Calculated properties

Ba2O6TiZr (P4/mmm, tetragonal) | DFT (PBE) (remark: doubtful: it includes the strain energy of another functional's geometry) | energy of mixing from BaTiO3 and BaZrO3 in the Pm-3m structure 7.920 meV/atom